Computed values

C11H11N9O3 in P-1 by r²SCAN+rVV10 shifted to the HSE06 gap → onset of direct absorption at 1 per μm 3.58 eV, calculated onset above band gap 0.14 eV, onset of direct absorption at 10 per μm 3.76 eV, direct absorption at 589 nm 0.00 per μm, efficiency of an ideal solar cell 0.5 μm thick by direct absorption 1.0 %
Sr4Hf3O10 in I4/mmm, #139 by r²SCAN shifted to the HSE06 gap → onset of direct absorption at 1 per μm 5.88 eV, calculated onset above band gap 0.59 eV, onset of direct absorption at 10 per μm 6.22 eV, direct absorption at 589 nm 0.00 per μm, efficiency of an ideal solar cell 0.5 μm thick by direct absorption 0.0 %
LiFeF5 in C2/c, #15 by r²SCAN+U shifted to the HSE06 gap → onset of direct absorption at 1 per μm 3.39 eV, calculated onset above band gap 0.20 eV, onset of direct absorption at 10 per μm 4.23 eV, direct absorption at 589 nm 0.00 per μm, efficiency of an ideal solar cell 0.5 μm thick by direct absorption 1.3 %
Mg4Te3Se in P-4m2 by r²SCAN+rVV10 shifted to the HSE06 gap → onset of direct absorption at 1 per μm 3.15 eV, calculated onset above band gap 0.09 eV, onset of direct absorption at 10 per μm 4.33 eV, direct absorption at 589 nm 0.00 per μm, efficiency of an ideal solar cell 0.5 μm thick by direct absorption 3.1 %
CaZr(PO4)2 in Pnma, #62 by r²SCAN shifted to the HSE06 gap → onset of direct absorption at 1 per μm 6.48 eV, calculated onset above band gap 0.17 eV, onset of direct absorption at 10 per μm 6.53 eV, direct absorption at 589 nm 0.00 per μm, efficiency of an ideal solar cell 0.5 μm thick by direct absorption 0.0 %
Cs2ReBr4Cl2 in C2/m, #12 by r²SCAN+rVV10 shifted to the HSE06 gap → onset of direct absorption at 1 per μm 3.00 eV, calculated onset above band gap 0.11 eV, onset of direct absorption at 10 per μm 3.11 eV, direct absorption at 589 nm 0.00 per μm, efficiency of an ideal solar cell 0.5 μm thick by direct absorption 3.6 %
Ga2TiO5 in P21 by r²SCAN shifted to the HSE06 gap → onset of direct absorption at 1 per μm 5.05 eV, calculated onset above band gap 0.21 eV, onset of direct absorption at 10 per μm 5.32 eV, direct absorption at 589 nm 0.00 per μm, efficiency of an ideal solar cell 0.5 μm thick by direct absorption 0.0 %
CaAg2(CO3)2 in R-3, #148 by r²SCAN shifted to the HSE06 gap → onset of direct absorption at 1 per μm 4.45 eV, calculated onset above band gap 1.16 eV, onset of direct absorption at 10 per μm 6.39 eV, direct absorption at 589 nm 0.00 per μm, efficiency of an ideal solar cell 0.5 μm thick by direct absorption 0.0 %
BaCoV2O8 in P-3, #147 by r²SCAN+U shifted to the HSE06 gap → onset of direct absorption at 1 per μm 2.80 eV, calculated onset above band gap 0.06 eV, onset of direct absorption at 10 per μm 3.04 eV, direct absorption at 589 nm 0.00 per μm, efficiency of an ideal solar cell 0.5 μm thick by direct absorption 7.0 %
MnGa2I4Br4 in C2/m, #12 by r²SCAN+U+rVV10 shifted to the HSE06 gap → onset of direct absorption at 1 per μm 3.49 eV, calculated onset above band gap 0.10 eV, onset of direct absorption at 10 per μm 4.15 eV, direct absorption at 589 nm 0.00 per μm, efficiency of an ideal solar cell 0.5 μm thick by direct absorption 1.3 %
Cd2NiF6 in P4_2/mnm, #136 by r²SCAN+U shifted to the HSE06 gap → onset of direct absorption at 1 per μm 5.97 eV, calculated onset above band gap 1.43 eV, onset of direct absorption at 10 per μm 6.58 eV, direct absorption at 589 nm 0.00 per μm, efficiency of an ideal solar cell 0.5 μm thick by direct absorption 0.0 %
C13H18O3 in P21 by r²SCAN+rVV10 shifted to the HSE06 gap → onset of direct absorption at 1 per μm 5.51 eV, calculated onset above band gap 0.06 eV, onset of direct absorption at 10 per μm 5.55 eV, direct absorption at 589 nm 0.00 per μm, efficiency of an ideal solar cell 0.5 μm thick by direct absorption 0.0 %
LiAlMo2O8 in P-1, #2 by r²SCAN shifted to the HSE06 gap → onset of direct absorption at 1 per μm 5.23 eV, calculated onset above band gap 0.08 eV, onset of direct absorption at 10 per μm 5.33 eV, direct absorption at 589 nm 0.00 per μm, efficiency of an ideal solar cell 0.5 μm thick by direct absorption 0.0 %
C14H14Cl2Sn in C2/c, #15 by r²SCAN+rVV10 shifted to the HSE06 gap → onset of direct absorption at 1 per μm 3.89 eV, calculated onset above band gap 0.16 eV, onset of direct absorption at 10 per μm 3.99 eV, direct absorption at 589 nm 0.00 per μm, efficiency of an ideal solar cell 0.5 μm thick by direct absorption 0.1 %
CsCuInP6O18 in P-1, #2 by r²SCAN shifted to the HSE06 gap → onset of direct absorption at 1 per μm 5.46 eV, calculated onset above band gap 0.96 eV, onset of direct absorption at 10 per μm 9.82 eV, direct absorption at 589 nm 0.00 per μm, efficiency of an ideal solar cell 0.5 μm thick by direct absorption 0.0 %
C9H13NOS2 in P21/m by r²SCAN+rVV10 shifted to the HSE06 gap → onset of direct absorption at 1 per μm 3.85 eV, calculated onset above band gap 0.08 eV, onset of direct absorption at 10 per μm 3.91 eV, direct absorption at 589 nm 0.00 per μm, efficiency of an ideal solar cell 0.5 μm thick by direct absorption 0.2 %
CdGaSbO5 in C2/c, #15 by r²SCAN shifted to the HSE06 gap → onset of direct absorption at 1 per μm 3.80 eV, calculated onset above band gap 0.46 eV, onset of direct absorption at 10 per μm 4.68 eV, direct absorption at 589 nm 0.00 per μm, efficiency of an ideal solar cell 0.5 μm thick by direct absorption 0.3 %
TlLa(CO3)2 in C2/c, #15 by r²SCAN shifted to the HSE06 gap → onset of direct absorption at 1 per μm 5.94 eV, calculated onset above band gap 0.21 eV, onset of direct absorption at 10 per μm 6.22 eV, direct absorption at 589 nm 0.00 per μm, efficiency of an ideal solar cell 0.5 μm thick by direct absorption 0.0 %
ZnC8O4F4·4H2O in P-1, #2 by r²SCAN+rVV10 shifted to the HSE06 gap → onset of direct absorption at 1 per μm 4.45 eV, calculated onset above band gap 0.00 eV, onset of direct absorption at 10 per μm 4.53 eV, direct absorption at 589 nm 0.00 per μm, efficiency of an ideal solar cell 0.5 μm thick by direct absorption 0.0 %
K2Ag2GeS4 in Fddd, #70 by r²SCAN shifted to the HSE06 gap → onset of direct absorption at 1 per μm 3.17 eV, calculated onset above band gap 0.38 eV, onset of direct absorption at 10 per μm 3.68 eV, direct absorption at 589 nm 0.00 per μm, efficiency of an ideal solar cell 0.5 μm thick by direct absorption 2.6 %
AgAuCl2 in C2/m, #12 by r²SCAN+rVV10 shifted to the HSE06 gap → onset of direct absorption at 1 per μm 3.93 eV, calculated onset above band gap 0.60 eV, onset of direct absorption at 10 per μm 4.20 eV, direct absorption at 589 nm 0.00 per μm, efficiency of an ideal solar cell 0.5 μm thick by direct absorption 0.1 %
RbSrScF6 in Imma by r²SCAN shifted to the HSE06 gap → onset of direct absorption at 1 per μm 8.52 eV, calculated onset above band gap 0.19 eV, onset of direct absorption at 10 per μm 9.24 eV, direct absorption at 589 nm 0.00 per μm, efficiency of an ideal solar cell 0.5 μm thick by direct absorption 0.0 %
scheelite LiHoF4 by r²SCAN shifted to the HSE06 gap (remark: 4f levels left out) → onset of direct absorption at 1 per μm 10.31 eV, calculated onset above band gap 0.03 eV, onset of direct absorption at 10 per μm 10.80 eV, direct absorption at 589 nm 0.00 per μm, efficiency of an ideal solar cell 0.5 μm thick by direct absorption 0.0 %
C11H13F3O7 in P21 by r²SCAN+rVV10 shifted to the HSE06 gap → onset of direct absorption at 1 per μm 7.08 eV, calculated onset above band gap 0.16 eV, onset of direct absorption at 10 per μm 7.78 eV, direct absorption at 589 nm 0.00 per μm, efficiency of an ideal solar cell 0.5 μm thick by direct absorption 0.0 %